First-principles data

r2SCAN meta-GGA predicts that crystalline Lu on an a-Al2O3 substrate (remark: a learned potential made the glass; this method failed its lab check) has an effective work function of 3.374 eV.
r2SCAN meta-GGA predicts that Pt3Mg on an a-Al2O3 substrate (remark: a learned potential made the glass; this method failed a lab check: effective work function on HfO₂) has an effective work function of 4.457 eV.
r2SCAN meta-GGA predicts that crystalline Ti3HfC4 on an a-HfO2 substrate, interfacial oxygen 2 nm⁻² (remark: a learned potential made the glass; this method failed its lab check) has an effective work function of 3.440 eV.
r2SCAN meta-GGA predicts that largely disordered La3Ti on an a-HfO2 substrate (remark: a learned potential made the glass; this method failed its lab check) has an effective work function of 3.251 eV.
r2SCAN meta-GGA gives crystalline Pd3Pt on an a-HfO2 substrate, interfacial oxygen 7 nm⁻² (remark: a learned potential made the glass; this method failed its lab check) an effective work function of 6.551 eV.
r2SCAN meta-GGA predicts that crystalline OsRu on an a-Al2O3 substrate, interfacial oxygen 4.5 nm⁻² (remark: a learned potential made the glass; this method failed its lab check) has an effective work function of 5.260 eV.
r2SCAN meta-GGA predicts that crystalline Ir3Zn on an a-Al2O3 substrate, interfacial oxygen 7 nm⁻² (remark: a learned potential made the glass; this method failed its lab check) has an effective work function of 6.083 eV.
r2SCAN meta-GGA predicts that crystalline V on an a-HfSiO4 substrate, interfacial oxygen 7 nm⁻² (remark: a learned potential made the glass; this method failed its lab check) has an effective work function of 4.319 eV.